DFT results

We ran PET-OMat-S (machine-learned potential) on HfRuCoP₂ (space group I-4m2, no. 119) and found that its lowest optical phonon at the zone centre (negative if imaginary) is 87.70 cm⁻¹.
We ran PBEsol on Cd₃Zn₂SeTe₄ (space group I-4m2, no. 119) and found that its lowest optical phonon at the zone centre (negative if imaginary) is 28.94 cm⁻¹.